Simulation summary

formula & symmetry & case & theory & remark & result \\
\hline
HfZrSi₂ & P4/mmm & - & r2SCAN & - & density ρ 6.984 g/cm^3; avg. NN distance rNN 2.685 Å; unit-cell parameter a 3.798 Å; lattice parameter c 5.370 Å; Si-site bond length averaged over the 6 nearest neighbours 2.686 Å \\
CsCoS2 & R3m & on the lattice of CsIrS2 & r2SCAN+rVV10 & - & CBM effective mass 0.65 m₀ \\
Ga6NP4As & P3m1 & at 5 GPa & r2SCAN & - & unit-cell parameter a 3.711 Å; lattice parameter c 18.32 Å; density ρ 4.796 g/cm^3; avg. NN distance rNN 2.232 Å; smallest first-neighbour distance of gallium 1.943 Å; largest Ga–ligand distance in the first coordination shell 2.402 Å \\
Hg₂SeTe & R3m & - & r2SCAN & - & average volume per atom 33 Å^3/atom \\
BaPb₂ & P3̄m1 & - & r2SCAN+D3(BJ) & doubtful: it includes the strain energy of another functional's geometry & ΔHf -0.7 eV per atom \\
GdPd₂Si₂ & I4/mmm & -4.5% strain along the [001] axis, no transverse cell relaxation & PBEsol & - & avg. NN distance rNN 2.488 Å; smallest first-neighbour distance of palladium 2.401 Å; largest Pd–ligand distance in the first coordination shell 2.401 Å \\
NaCd2GaO4 & I-42m & - & optB88-vdW & - & average volume per atom 15 Å^3/atom \\
Cs₂In₂Bi₂S & I4/mmm & - & SOGGA & - & D(E) averaged from about 0.2 eV below to about 0.2 eV above EF 0.442 states/eV per atom \\